{"compound": "Cr2PdTe6", "space_group": "P-31m", "system": "freestanding sheet, thickness of 2 layers", "method": "DFT-HSE06", "theoretical band gap [eV]": 0.00}
{"compound": "Ag3La2GaO6", "space_group": "C2/m", "method": "DFT-r2SCAN", "formation energy [eV/atom]": -1.96}
{"compound": "InGa3AsSb3", "space_group": "Pmm2", "method": "BLYP", "theoretical band gap [eV]": 0.00}
{"compound": "ordered AlP0.5Sb0.5", "space_group": "R3m", "system": "(11-20) surface, 4.1-Å-thick slab", "method": "DFT-HSE06", "ionization potential [eV]": 5.99}
{"compound": "SnMoSe4", "system": "Te substituting for Se (next to 2 Mo and 1 Sn) in a sheet, 1 in 24", "method": "DFT-HSE06", "remark": "doubtful: it includes the strain energy of another functional's geometry", "substitution energy [eV]": 0.42}
{"compound": "Ca3MgIn4", "space_group": "P4/mmm", "system": "(110) surface, 7.9-Å-thick slab", "method": "DFT-HSE06", "theoretical band gap [eV]": 0.00}
{"compound": "SrMgInAl2", "space_group": "Imm2", "system": "Ba incorporated on the Sr sublattice (Ba_Sr), site fraction 1/9", "method": "SG4", "density of states within about 0.4 eV of the Fermi level [states/eV per atom]": 0.319}
{"compound": "Sc3PdSn2", "space_group": "P4/mmm", "method": "PBEsol+DMFT", "largest lasting moment of a d shell in the paramagnet [μB]": 0.021, "largest instantaneous moment of a d shell [μB]": 0.749, "mass enhancement of the quasiparticles": 1.002}